DFT results

crystal & case & functional & remark & binding energy Eb of the hafnium 4f7/2 level with respect to the vacuum level of the surface without adsorbates (calibrated to one measured line) [eV] \\
\hline
bare (-111) surface of monoclinic HfO2 & surface Hf atom (bonded to 6 O, and to Cl of the adsorbate; 1.4 Å below the adsorbate-free surface's top heavy atom; one of 3 alike) beside the adsorbed product of the step HfCl4 → HfCl3* + Cl*, coverage 0.76 per nm² & HSE06 ΔSCF on r2SCAN+rVV10 geometries & its lab check passed, but had no case like this; its calibration, in a metal, may not carry over; the product may have lower forms; less sure for a transition metal in a compound & 21.64 \\